Q: What does rSCAN give for a nanosheet of germanium(II) sulfide (GeS) (remark: doubtful: it relaxed to a cell whose proportions differ from the given one's by over 8%; without LO-TO splitting)?
A: The ω_max(Γ) is 362 1/cm.